Relaxed structures from a DFT study of Pb on Si's site at the perfect screw dislocation in Si (Fd-3m)

They can include metastable forms and reference structures, such as a clean host or a free molecule. Learned potentials proposed many of the starting structures, and made any amorphous part.

The defect in the dipole's cell (PbSi575, charge -2), relaxed in r2SCAN:
576
Lattice="20.3435 -18.8596 1.9249 19.8426 18.8596 -1.9245 0 0 15.3992" pbc="T T T"
Si 28.89 9.817 -0.951
Si 13.286 8.963 -0.694
Si 26.655 9.078 -0.73
Si 13.279 6.608 -0.627
Si 15.505 9.772 -0.555
Si 24.414 13.012 -0.575
Si 17.762 5.876 -0.462
Si 24.436 5.928 -0.527
Si 19.974 9.04 -0.494
Si 22.195 9.846 -0.535
Si 15.507 12.129 -0.526
Si 22.191 12.204 -0.486
Si 19.98 6.683 -0.45
Si 17.725 12.934 -0.449
Si 17.788 3.522 -0.32
Si 17.706 15.289 -0.319
Si 19.917 16.106 -0.296
Si 15.732 0.363 -0.026
Si 39.065 0.387 0.006
Si 19.855 18.457 -0.047
Si 13.568 -0.454 0.051
Si 5.597 0.443 0.082
Si 24.646 -3.505 0.396
Si 13.505 -2.812 0.364
Si 28.636 0.663 0.44
Si 5.483 2.786 0.362
Si 34.548 3.505 0.399
Si 26.868 -2.695 0.538
Si 32.338 2.701 0.538
Si 11.319 -3.699 0.649
Si 7.715 3.506 0.612
Si 11.306 -6.018 0.723
Si 7.709 5.88 0.705
Si 29.142 -6.679 0.837
Si 30.012 6.677 0.857
Si 30.021 9.035 0.928
Si 9.054 -6.684 1.047
Si 9.926 9.01 0.969
Si 9.925 6.647 1.051
Si 31.369 -5.933 1.191
Si 27.753 6.039 1.193
Si 12.165 9.745 1.194
Si 25.544 9.855 1.242
Si 31.364 -3.567 1.285
Si 27.734 3.727 1.283
Si 14.41 5.842 1.343
Si 25.545 12.218 1.301
Si 6.766 -2.663 1.377
Si 12.202 2.679 1.35
Si 16.631 6.645 1.438
Si 23.32 6.71 1.407
Si 16.628 9.001 1.386
Si 23.317 9.067 1.374
Si 18.848 9.806 1.43
Si 14.386 12.908 1.389
Si 4.548 -3.486 1.498
Si 33.59 -2.804 1.52
Si 25.557 2.8 1.541
Si 14.424 3.485 1.492
Si 21.101 5.904 1.482
Si 18.843 12.161 1.47
Si 21.06 12.968 1.461
Si 10.284 -0.55 1.605
Si 18.911 2.736 1.638
Si 21.122 3.548 1.617
Si 21.034 15.322 1.6
Si 33.526 -0.459 1.839
Si 23.304 -0.383 1.932
Si 2.201 0.419 1.906
Si 12.403 0.354 1.886
Si 18.983 0.385 1.904
Si 25.458 0.437 1.86
Si 35.736 0.361 1.924
Si 16.778 -0.433 1.955
Si 6.676 -0.339 2.029
Si 19.156 -16.121 2.184
Si 21.367 -15.305 2.205
Si 21.277 -3.541 2.212
Si 16.833 -2.785 2.189
Si 21.345 -12.95 2.337
Si 19.089 -6.697 2.343
Si 14.62 -3.589 2.295
Si 23.486 -2.725 2.257
Si 35.661 2.707 2.273
Si 4.358 3.577 2.288
Si 16.891 -12.205 2.379
Si 23.564 -12.147 2.411
Si 16.879 -9.851 2.43
Si 23.564 -9.79 2.442
Si 19.099 -9.051 2.386
Si 14.632 -5.943 2.425
Si 21.306 -5.893 2.352
Si 14.671 -13 2.474
Si 25.789 -6.63 2.512
Si 10.155 -2.772 2.517
Si 12.413 -9.086 2.629
Si 25.785 -8.986 2.578
Si 12.417 -6.738 2.635
Si 28.036 -3.493 2.579
Si 31.158 3.502 2.577
Si 28.026 -5.863 2.699
Si 8.813 2.865 2.658
Si 31.151 5.863 2.71
Si 8.709 0.559 2.933
Si 28.756 0.606 2.893
Si 28.891 9.834 2.906
Si 7.935 -5.865 3.036
Si 11.06 5.845 3.043
Si 32.519 -6.768 3.109
Si 28.902 2.913 3.121
Si 7.946 -3.497 3.156
Si 30.246 -2.77 3.208
Si 11.062 3.48 3.186
Si 13.286 6.624 3.231
Si 26.648 6.742 3.172
Si 13.284 8.983 3.163
Si 26.656 9.093 3.154
Si 24.431 5.939 3.333
Si 15.508 9.777 3.296
Si 22.192 9.839 3.313
Si 15.506 12.133 3.324
Si 24.41 13.001 3.264
Si 34.717 -3.595 3.439
Si 17.755 5.868 3.386
Si 19.975 6.677 3.397
Si 19.971 9.033 3.354
Si 22.189 12.196 3.361
Si 17.724 12.938 3.403
Si 36.931 -2.786 3.546
Si 3.4 -2.716 3.479
Si 15.562 2.696 3.474
Si 17.777 3.512 3.526
Si 24.443 3.583 3.461
Si 17.703 15.293 3.533
Si 22.234 2.77 3.566
Si 19.913 16.107 3.558
Si 26.729 -0.335 3.735
Si 3.246 -0.377 3.82
Si 36.9 -0.432 3.793
Si 15.605 0.355 3.831
Si 22.264 0.42 3.841
Si 39.1 0.387 3.84
Si 19.85 18.457 3.83
Si 13.38 -0.46 3.933
Si 20.082 -0.403 3.864
Si 5.41 0.439 3.899
Si 32.502 0.363 3.856
Si 22.492 -16.092 4.104
Si 18.035 -15.342 4.145
Si 17.95 -3.57 4.13
Si 20.16 -2.754 4.108
Si 30.38 -0.546 4.127
Si 24.634 -3.489 4.242
Si 13.492 -2.803 4.213
Si 5.469 2.797 4.213
Si 18.008 -12.985 4.284
Si 24.685 -12.93 4.338
Si 20.227 -12.178 4.273
Si 20.221 -9.821 4.313
Si 15.755 -6.724 4.339
Si 22.438 -6.658 4.301
Si 17.973 -5.923 4.262
Si 34.523 3.492 4.257
Si 13.54 -12.232 4.444
Si 15.758 -9.079 4.371
Si 22.443 -9.017 4.353
Si 24.66 -5.852 4.394
Si 26.852 -2.665 4.36
Si 32.301 2.686 4.403
Si 26.909 -12.152 4.508
Si 13.538 -9.88 4.509
Si 26.911 -9.797 4.518
Si 11.26 -3.524 4.464
Si 7.655 3.682 4.497
Si 11.266 -5.898 4.56
Si 7.669 6.001 4.569
Si 29.149 -6.687 4.686
Si 30.016 6.663 4.7
Si 29.141 -9.047 4.763
Si 9.931 9.022 4.817
Si 30.017 9.024 4.773
Si 9.05 -6.663 4.905
Si 9.922 6.664 4.895
Si 31.402 -6.023 5.007
Si 27.792 5.915 5.047
Si 31.416 -3.699 5.073
Si 27.794 3.549 5.146
Si 12.163 9.766 5.059
Si 25.527 9.883 5.096
Si 6.775 -2.695 5.197
Si 12.213 2.647 5.229
Si 14.411 5.825 5.192
Si 16.629 8.998 5.235
Si 23.311 9.071 5.227
Si 25.53 12.234 5.158
Si 14.389 12.909 5.243
Si 4.554 -3.502 5.336
Si 14.433 3.465 5.348
Si 21.092 5.909 5.334
Si 16.631 6.639 5.289
Si 23.309 6.714 5.261
Si 18.851 9.804 5.279
Si 18.848 12.161 5.318
Si 21.068 12.972 5.31
Si 33.603 -2.813 5.369
Si 25.569 2.795 5.386
Si 21.045 15.328 5.447
Si 8.693 0.532 5.454
Si 18.901 2.737 5.486
Si 21.111 3.554 5.467
Si 33.664 -0.454 5.688
Si 6.574 -0.372 5.734
Si 18.957 0.386 5.738
Si 25.649 0.448 5.667
Si 16.771 -0.435 5.763
Si 23.434 -0.373 5.764
Si 2.208 0.417 5.806
Si 35.832 0.362 5.764
Si 12.302 0.323 5.88
Si 19.167 -16.123 6.031
Si 16.825 -2.785 6.032
Si 21.378 -15.312 6.052
Si 14.615 -3.593 6.141
Si 21.285 -3.531 6.065
Si 23.5 -2.717 6.114
Si 35.675 2.702 6.113
Si 4.357 3.575 6.144
Si 21.353 -12.956 6.186
Si 16.882 -12.21 6.232
Si 19.098 -9.05 6.238
Si 19.092 -6.694 6.196
Si 21.311 -5.887 6.204
Si 14.66 -13.011 6.332
Si 23.571 -12.154 6.261
Si 16.877 -9.853 6.282
Si 23.565 -9.798 6.291
Si 14.631 -5.947 6.267
Si 25.792 -9.018 6.421
Si 12.407 -6.727 6.439
Si 25.786 -6.656 6.355
Si 28.007 -3.506 6.395
Si 8.82 2.753 6.364
Si 31.123 3.486 6.442
Si 12.406 -9.083 6.452
Si 28.012 -5.873 6.54
Si 10.164 -2.88 6.51
Si 30.364 -0.579 6.65
Si 31.133 5.855 6.563
Si 10.267 -0.574 6.785
Si 28.889 9.821 6.751
Si 7.918 -5.859 6.896
Si 30.257 -2.89 6.914
Si 11.043 5.842 6.884
Si 32.512 -6.741 6.986
Si 7.915 -3.495 7.035
Si 11.029 3.475 7.007
Si 26.645 6.74 6.972
Si 13.289 8.956 7.001
Si 26.652 9.086 6.975
Si 28.906 2.778 7.071
Si 13.281 6.603 7.071
Si 15.506 9.771 7.145
Si 24.413 13.014 7.128
Si 17.761 5.876 7.24
Si 24.433 5.932 7.174
Si 19.974 9.04 7.208
Si 22.194 9.847 7.167
Si 15.508 12.129 7.174
Si 22.191 12.205 7.215
Si 34.721 -3.597 7.291
Si 3.419 -2.719 7.322
Si 15.579 2.704 7.335
Si 24.444 3.577 7.306
Si 19.979 6.684 7.253
Si 17.727 12.932 7.25
Si 36.93 -2.786 7.403
Si 22.232 2.768 7.407
Si 17.788 3.523 7.383
Si 17.707 15.287 7.381
Si 19.918 16.105 7.404
Si 32.4 0.323 7.561
Si 22.275 0.415 7.643
Si 3.379 -0.376 7.68
Si 20.072 -0.404 7.69
Si 26.641 -0.376 7.692
Si 36.891 -0.435 7.669
Si 15.731 0.363 7.678
Si 39.076 0.388 7.702
Si 19.861 18.456 7.65
Si 13.567 -0.453 7.754
Si 5.601 0.443 7.781
Si 28.755 0.547 7.926
Si 22.489 -16.09 7.966
Si 18.041 -15.338 7.989
Si 17.943 -3.566 7.978
Si 20.154 -2.754 7.955
Si 18.011 -12.984 8.13
Si 20.229 -12.179 8.118
Si 17.965 -5.921 8.111
Si 24.64 -3.509 8.092
Si 13.505 -2.811 8.066
Si 5.484 2.786 8.062
Si 34.523 3.47 8.094
Si 24.688 -12.93 8.198
Si 20.222 -9.824 8.16
Si 15.751 -9.081 8.222
Si 22.442 -9.021 8.201
Si 15.746 -6.724 8.189
Si 22.436 -6.665 8.15
Si 24.659 -5.867 8.24
Si 26.86 -2.701 8.226
Si 32.303 2.647 8.219
Si 13.523 -12.227 8.295
Si 11.319 -3.698 8.35
Si 7.716 3.506 8.311
Si 26.904 -12.134 8.405
Si 13.522 -9.863 8.356
Si 26.909 -9.784 8.395
Si 11.306 -6.017 8.424
Si 7.709 5.88 8.403
Si 29.147 -6.679 8.53
Si 29.145 -9.042 8.614
Si 30.014 6.674 8.554
Si 30.02 9.032 8.627
Si 9.054 -6.681 8.748
Si 9.925 6.647 8.749
Si 9.926 9.01 8.666
Si 31.372 -5.93 8.863
Si 31.375 -3.564 8.935
Si 27.761 6.01 8.878
Si 12.166 9.743 8.881
Si 25.544 9.856 8.947
Si 27.75 3.69 8.954
Si 14.409 5.843 9.045
Si 25.545 12.219 9.005
Si 6.766 -2.662 9.078
Si 12.202 2.679 9.051
Si 16.631 6.645 9.139
Si 23.32 6.711 9.11
Si 16.627 9.001 9.087
Si 23.317 9.068 9.076
Si 18.847 9.807 9.131
Si 14.383 12.91 9.087
Si 4.547 -3.484 9.2
Si 33.596 -2.808 9.215
Si 25.564 2.795 9.232
Si 14.423 3.486 9.194
Si 21.101 5.905 9.185
Si 18.841 12.162 9.172
Si 21.059 12.969 9.162
Si 10.283 -0.549 9.306
Si 18.912 2.736 9.34
Si 21.123 3.549 9.319
Si 21.033 15.322 9.302
Si 33.516 -0.46 9.487
Si 25.498 0.434 9.541
Si 23.332 -0.383 9.62
Si 2.206 0.418 9.604
Si 12.402 0.355 9.587
Si 18.983 0.386 9.61
Si 35.731 0.36 9.593
Si 16.778 -0.433 9.659
Si 6.676 -0.338 9.73
Si 19.159 -16.122 9.884
Si 21.368 -15.305 9.905
Si 21.279 -3.542 9.911
Si 16.833 -2.785 9.891
Si 21.345 -12.951 10.037
Si 19.087 -6.702 10.042
Si 14.621 -3.589 9.996
Si 23.49 -2.727 9.956
Si 35.657 2.701 9.967
Si 4.359 3.575 9.987
Si 16.878 -12.22 10.078
Si 23.564 -12.149 10.111
Si 16.873 -9.862 10.129
Si 23.563 -9.793 10.141
Si 19.095 -9.058 10.085
Si 14.632 -5.944 10.125
Si 21.306 -5.896 10.051
Si 14.654 -13.025 10.171
Si 25.788 -6.636 10.209
Si 10.155 -2.771 10.217
Si 12.412 -9.088 10.328
Si 25.784 -8.99 10.276
Si 12.416 -6.739 10.335
Si 28.035 -3.509 10.261
Si 31.155 3.485 10.262
Si 28.025 -5.875 10.394
Si 28.78 0.57 10.413
Si 8.813 2.866 10.358
Si 31.15 5.85 10.405
Si 8.709 0.56 10.635
Si 28.893 9.83 10.606
Si 7.935 -5.864 10.738
Si 11.058 5.848 10.743
Si 32.52 -6.772 10.787
Si 28.91 2.863 10.789
Si 26.662 9.077 10.849
Si 7.946 -3.496 10.857
Si 30.261 -2.823 10.859
Si 11.061 3.482 10.886
Si 13.284 6.631 10.93
Si 26.66 6.72 10.863
Si 13.28 8.992 10.862
Si 24.437 5.933 11.031
Si 15.505 9.779 10.996
Si 22.192 9.84 11.014
Si 15.501 12.136 11.024
Si 24.41 13.002 10.966
Si 34.713 -3.591 11.143
Si 17.755 5.869 11.087
Si 19.975 6.678 11.098
Si 19.971 9.034 11.054
Si 22.189 12.197 11.062
Si 17.72 12.94 11.103
Si 36.929 -2.788 11.245
Si 3.398 -2.716 11.181
Si 15.562 2.697 11.175
Si 17.777 3.512 11.227
Si 24.453 3.578 11.156
Si 17.698 15.296 11.235
Si 22.243 2.767 11.264
Si 19.91 16.108 11.259
Si 26.78 -0.347 11.406
Si 3.244 -0.376 11.522
Si 36.896 -0.434 11.472
Si 15.604 0.355 11.533
Si 22.29 0.416 11.534
Si 32.535 0.365 11.516
Si 39.096 0.385 11.528
Si 19.837 18.458 11.528
Si 30.421 -0.572 11.563
Si 13.379 -0.46 11.633
Si 20.1 -0.403 11.561
Si 5.409 0.439 11.6
Si 22.493 -16.093 11.803
Si 18.03 -15.345 11.842
Si 17.953 -3.57 11.83
Si 20.164 -2.755 11.808
Si 24.643 -3.494 11.939
Si 13.491 -2.804 11.914
Si 5.469 2.797 11.913
Si 18.004 -12.989 11.982
Si 24.685 -12.932 12.038
Si 20.224 -12.181 11.971
Si 20.218 -9.824 12.012
Si 15.755 -6.727 12.038
Si 22.436 -6.661 12
Si 17.973 -5.925 11.961
Si 34.518 3.486 11.955
Si 13.537 -12.24 12.142
Si 15.756 -9.083 12.07
Si 22.441 -9.021 12.052
Si 24.66 -5.858 12.092
Si 26.867 -2.679 12.052
Si 32.295 2.679 12.096
Si 26.909 -12.155 12.207
Si 13.537 -9.887 12.207
Si 26.91 -9.801 12.218
Si 11.259 -3.525 12.164
Si 7.655 3.682 12.197
Si 11.266 -5.9 12.259
Si 7.669 6.002 12.269
Si 29.147 -6.692 12.385
Si 30.02 6.652 12.397
Si 29.14 -9.05 12.461
Si 9.929 9.024 12.519
Si 30.019 9.016 12.471
Si 9.05 -6.667 12.605
Si 9.921 6.666 12.595
Si 31.41 -6.043 12.689
Si 27.803 5.887 12.74
Si 31.423 -3.729 12.753
Si 27.807 3.512 12.839
Si 12.159 9.775 12.762
Si 25.53 9.875 12.79
Si 6.775 -2.695 12.897
Si 12.212 2.648 12.928
Si 14.408 5.83 12.892
Si 16.627 8.999 12.935
Si 23.313 9.067 12.925
Si 25.532 12.228 12.855
Si 14.384 12.912 12.945
Si 4.553 -3.501 13.037
Si 14.431 3.468 13.047
Si 21.095 5.907 13.032
Si 16.63 6.641 12.988
Si 23.313 6.711 12.958
Si 18.849 9.806 12.978
Si 18.846 12.163 13.017
Si 21.066 12.973 13.009
Si 33.595 -2.805 13.075
Si 25.576 2.788 13.083
Si 21.043 15.329 13.146
Si 8.691 0.533 13.155
Si 18.905 2.736 13.184
Si 21.116 3.552 13.164
Si 6.573 -0.372 13.435
Si 33.679 -0.437 13.381
Si 18.965 0.384 13.432
Si 25.692 0.444 13.354
Si 35.847 0.365 13.448
Si 16.776 -0.436 13.46
Si 23.465 -0.375 13.459
Si 2.199 0.416 13.506
Si 12.3 0.323 13.58
Si 19.164 -16.126 13.728
Si 21.374 -15.316 13.75
Si 16.826 -2.786 13.73
Si 14.616 -3.595 13.839
Si 21.293 -3.531 13.764
Si 23.511 -2.718 13.812
Si 35.677 2.705 13.811
Si 4.355 3.574 13.844
Si 21.348 -12.962 13.884
Si 16.88 -12.212 13.931
Si 19.098 -9.051 13.937
Si 19.093 -6.695 13.895
Si 21.314 -5.887 13.903
Si 14.658 -13.016 14.032
Si 23.566 -12.163 13.96
Si 16.876 -9.855 13.981
Si 23.556 -9.81 13.991
Si 14.631 -5.948 13.966
Si 25.781 -9.038 14.121
Si 12.408 -6.73 14.137
Si 25.766 -6.684 14.054
Si 27.973 -3.561 14.104
Si 8.82 2.754 14.064
Si 12.406 -9.087 14.15
Si 27.984 -5.913 14.241
Si 10.163 -2.881 14.209
Si 31.12 3.474 14.154
Pb 30.295 -0.553 14.288
Si 31.132 5.847 14.267
Si 10.267 -0.575 14.484
Si 7.918 -5.861 14.595
Si 30.234 -3.104 14.627
Si 11.042 5.844 14.584
Si 32.505 -6.73 14.693
Si 7.915 -3.497 14.734
Si 11.029 3.476 14.707
Si 26.651 6.73 14.665
Si 28.889 2.813 14.819
Si 34.713 -3.593 14.994
Si 3.418 -2.718 15.022
Si 15.579 2.704 15.032
Si 24.448 3.573 15.004
Si 36.924 -2.783 15.105
Si 22.235 2.766 15.105
Si 22.285 0.413 15.335
Si 32.55 0.409 15.313
Si 3.373 -0.375 15.38
Si 20.078 -0.404 15.385
Si 26.617 -0.367 15.426
Si 36.876 -0.433 15.375
Si 22.486 -16.091 15.665
Si 18.042 -15.336 15.686
Si 17.944 -3.565 15.676
Si 20.156 -2.754 15.652
Si 18.013 -12.982 15.829
Si 20.231 -12.178 15.816
Si 17.966 -5.921 15.81
Si 24.686 -12.931 15.898
Si 20.222 -9.823 15.86
Si 15.751 -9.081 15.921
Si 22.442 -9.02 15.901
Si 15.746 -6.724 15.888
Si 22.436 -6.664 15.852
Si 24.659 -5.866 15.94
Si 13.523 -12.229 15.996
Si 26.903 -12.136 16.107
Si 13.522 -9.864 16.055
Si 26.907 -9.786 16.097
Si 29.143 -9.042 16.318
